DFT results

With r2SCAN+U, we obtain for Sr5Mn5O13 (space group P4/m) a ΔE_hull of 4 meV atom⁻¹ and a crystal density of 5.40 g/cc.

With HSE06 + spin-orbit coupling, we obtain for valence-band holes in tetragonal Cd2Hg2MgTe5 (space group I-4m2, #119) a maximum PF/τ at 300 K of 4.8 ×10¹⁰ W/(m K² s), a maximum PF/τ at 600 K of 12 ×10¹⁰ W/(m K² s) and a maximum PF/τ at 900 K of 20 ×10¹⁰ W/(m K² s).